Calculated properties

Within LAK on r2SCAN geometries, a Zn atom (bonded to 3 O; 3.60 Å from the defect) at an O vacancy (charge +2; the missing O was bonded to 1 Ga and 3 Zn; nearest metals Ga at 2.0 Å, Zn at 2.1 Å, Zn at 2.6 Å, Zn at 2.7 Å and Ga at 3.2 Å) in amorphous Ga-Zn-O with Ga:Zn = 1:5 (remark: such values missed their lab check; a learned potential made the glass) is found to have a nuclear quadrupole coupling constant C_Q of ⁶⁷Zn of 49.2 MHz. Within HSE06 on r2SCAN geometries, a Zn atom (bonded to 4 O; 3.40 Å from the defect) at interstitial H (charge -1; as H on metal; nearest metals Ga at 1.6 Å, Zn at 1.8 Å, Ga at 3.0 Å, Ga at 3.1 Å and Ga at 3.2 Å) in amorphous Ga-Zn-O with Ga:Zn = 2:1 (remark: such values missed their lab check; a learned potential made the glass; usually not the lowest form at this charge; includes a lasting rearrangement of the glass) is found to have a nuclear quadrupole coupling constant C_Q of ⁶⁷Zn of -36.8 MHz. Within r2SCAN with semicore states, a Zn atom (bonded to 4 O at 1.89 to 2.03 Å) in amorphous In-Ga-Zn oxide (In:Ga:Zn = 2:1:3) (defect-free, quenched sample 6) (remark: such values missed their lab check; a learned potential made the glass) is found to have a nuclear quadrupole coupling constant C_Q of ⁶⁷Zn of 27.9 MHz. Within LAK on r2SCAN geometries, a Zn atom (bonded to 5 O at 1.96 to 2.20 Å) in amorphous In-Zn oxide (In:Zn = 1:1) (defect-free, quenched sample 5) (remark: such values missed their lab check; a learned potential made the glass) is found to have a nuclear quadrupole coupling constant C_Q of ⁶⁷Zn of -15.7 MHz. A Zn atom (bonded to 4 O; 3.74 Å from the defect) at an O vacancy (charge +2; the missing O was bonded to 3 Zn; nearest metals Zn at 1.8 Å, Zn at 1.9 Å, Ga at 3.0 Å, Ga at 3.1 Å and Ga at 3.2 Å) in amorphous Ga-Zn oxide (Ga:Zn = 1:2) was studied in r2SCAN meta-GGA (remark: such values missed their lab check; a learned potential made the glass; includes a lasting rearrangement of the glass), where its nuclear quadrupole coupling constant C_Q of ⁶⁷Zn equals 37.0 MHz and its EFG asymmetry parameter η equals 0.25. A Zn atom (bonded to 4 O at 1.89 to 2.09 Å) in amorphous In-Ga-Zn oxide (In:Ga:Zn = 1:4:1) (defect-free, quenched sample 8) was studied in r2SCAN with semicore states (remark: such values missed their lab check; a learned potential made the glass), where its nuclear quadrupole coupling constant C_Q of ⁶⁷Zn equals 23.9 MHz. Within HSE06 on r2SCAN geometries, a Zn atom (bonded to 5 O; 3.08 Å from the defect) at an O vacancy with one H 2.3 Å away (charge +1; as H on metal; the missing O was bonded to 1 In, 1 Ga and 2 Zn; the metals nearest to the vacant site are Ga at 2.0 Å, Zn at 2.2 Å, Zn at 2.4 Å, In at 3.0 Å and Ga at 3.1 Å) in InGaZnO$_{4}$ in the amorphous state (remark: such values missed their lab check; a learned potential made the glass; the sign means little, as η is near 1) is found to have a nuclear quadrupole coupling constant C_Q of ⁶⁷Zn of -14.8 MHz. Within r2SCAN meta-GGA, a Zn atom (bonded to 4 O and 1 H; to 4 O without the defect; 1.97 Å from the defect) at an O vacancy holding one H (charge +1; as H on metal; the missing O was bonded to 4 Zn; nearest metals Zn at 1.9 Å, Zn at 2.0 Å, Zn at 2.0 Å, Zn at 3.0 Å and Zn at 3.5 Å) in amorphous In-Zn oxide (In:Zn = 1:3) (remark: such values missed their lab check; a learned potential made the glass) is found to have a nuclear quadrupole coupling constant C_Q of ⁶⁷Zn of 10.7 MHz and an EFG asymmetry parameter η of 0.82.